Simulation summary

compound  space group  theory  result
HgAg2GeSe4  I-42m  r²SCAN+rVV10  electrons per atom (filled shells, Ge 4p) 2.2; electrons per atom (filled shells, Se 4p) 4.7; band centre from the Fermi level (filled shells, Se 4p) -3.02 eV
Sn3InAu4  P2/c  r²SCAN  electrons per atom (filled shells, Au 5d) 9.6; band centre from the Fermi level (filled shells, Au 5d) -4.85 eV; electrons per atom (filled shells, In 5s) 1.5; band centre from the Fermi level (filled shells, In 5s) -5.16 eV; electrons per atom (filled shells, In 5p) 1.9; band centre from the Fermi level (filled shells, In 5p) -3.72 eV
HfNiRuAl  F-43m  r²SCAN  electrons per atom (filled shells, Al 3p) 2.3; band centre from the Fermi level (filled shells, Al 3p) -3.70 eV
AlCu5Y6  Cmmm  r²SCAN  electrons per atom (filled shells, Y 4d) 2.2; band centre from the Fermi level (filled shells, Y 4d) -2.02 eV; electrons per atom (filled shells, Cu 3d) 9.7; band centre from the Fermi level (filled shells, Cu 3d) -3.16 eV; electrons per atom (filled shells, Al 3p) 2.5; band centre from the Fermi level (filled shells, Al 3p) -1.98 eV